Simulation summary

monoclinic HfO2, nearest-neighbor F_{O}–La_{Hf} pair, charge +1, spin 1/2, on the O site with 3 Hf at a mean 2.08 Å, about C1 symmetry, nucleus: Hf with 7 O at 2.01 to 2.32 Å, 2.11 Å from the atom with the most spin by HSE06 hybrid DFT (remark: the isotropic part lacks core polarization) -> isotropic ¹⁷⁷Hf hyperfine coupling a -24.5 MHz, axial ¹⁷⁷Hf hyperfine coupling b (A∥ = a + 2b) 1.19 MHz